{"compound": "IrRh2CoO8", "space_group": "Cmmm", "system": "neutral point defect V_Rh, pure-element reservoirs, 24-atom supercell", "method": "DFT (r2SCAN)", "remark": "doubtful: it includes the strain energy of another functional's geometry", "defect formation enthalpy ΔH_f [eV]": 5.29}
{"compound": "Mg3Y3Au2Al", "space_group": "P-62m", "system": "neutral point defect Mg_i, pure-element reservoirs, 27-atom supercell", "method": "DFT-PBEsol", "defect formation enthalpy ΔH_f [eV]": 2.27}
{"compound": "quadruple perovskite YFe4Cu3O12", "space_group": "Im-3", "system": "neutral point defect V_Cu, pure-element reservoirs, 40-atom supercell", "method": "r2SCAN+rVV10", "remark": "doubtful", "defect formation enthalpy ΔH_f [eV]": 2.58}
{"compound": "In3BiTe4", "space_group": "I4/mmm", "system": "neutral point defect V_Te (next to 2 Bi and 4 In), pure-element reservoirs, 32-atom supercell", "method": "PET-OMat-S (machine-learned potential)", "defect formation enthalpy ΔH_f [eV]": 0.96}